compound & case & theory & remark & result \\
\hline
Ti_4 cluster supported on bare rutile TiO$_{2}$(110) & lowest total energy among the structures sampled, no cluster-surface reaction & PBEsol & the same calculation in r2SCAN+rVV10 missed its lab check; the intact adatom is only metastable; a larger cell may hold a lower, longer shape; rests on an intact structure that is metastable against reacting with the surface; its magnetic state differs between methods; depends on the slab's thickness & binding energy per atom against isolated adatoms (positive if bound) -0.37 eV \\
Fe_3 cluster on a 1T-PtSe$_{2}$ monolayer & lowest total energy among the structures sampled, no cluster-surface reaction & r²SCAN+rVV10 & this method missed its lab check; rests on an intact structure that is metastable against reacting with the surface & binding energy per atom against isolated adatoms (positive if bound) 0.50 eV; energy per atom relative to the bulk metal 2.21 eV; binding energy per atom against free atoms (positive if bound) 2.68 eV \\
Nb_2 cluster on a 1T-SnS$_{2}$ monolayer & lowest energy found, reactions with the surface allowed & r²SCAN+rVV10 & this method missed its lab check; it reacts with the surface, and a lower structure may well be missing & binding energy per atom against isolated adatoms (positive if bound) 0.74 eV; energy per atom relative to the bulk metal 0.26 eV; binding energy per atom against free atoms (positive if bound) 6.50 eV \\
a 6-atom Ti cluster on monolayer MoTe2 & lowest form found, unreacted with the surface & r²SCAN+rVV10 & this method missed its lab check & binding energy per atom against isolated adatoms (positive if bound) 1.28 eV; energy to detach one atom as an isolated adatom 1.83 eV; energy per atom relative to the bulk metal 1.78 eV; binding energy per atom against free atoms (positive if bound) 3.10 eV; energy to split into adsorbed clusters of 3 and 3 atoms 2.73 eV \\